Simulation summary

HgZnTe₂ [I4̄2d] was studied in r²SCAN+rVV10, where its ΔEf equals -0.3 eV atom⁻¹.